Simulation summary

Q: What does DD-r²SCANH+SOC give for Li3Tl2Br5 (C2/m)?
A: The computed band gap is 4.71 eV.